Computed values

With HSE06-D3(BJ)//r2SCAN+rVV10 with a ωB97M-V cluster correction, we obtain for the etch step (*O)3SiF + HF(g) + iPrOH(g) → (*O)2SiF2 + *OH + CH3(CH(CH3)(OH))(g) (HF breaking the Si-O back bond, with iPrOH as the proton's relay) on amorphous SiO2 with 4.1 OH per nm² (at the Si that starts bonded to F at 1.58, O at 1.60, O at 1.61 and O at 1.63 Å, whose 1.61 Å bond breaks, 1.45 nm² cell) (remark: not checked against measurements; one patch of a glass that a learned potential made; one site of one small amorphous model; the reference surface relaxed to a lower form; the surface is metastable, as it has a lower form) a co-adsorption energy of both molecules before reaction (negative if bound) of -1.21 eV, a reaction energy (from the separated reactants to the separated products) of -1.36 eV, a reaction energy (from the separated reactants to the adsorbed products, before desorption) of -2.01 eV and a desorption energy of the gaseous product of 0.65 eV.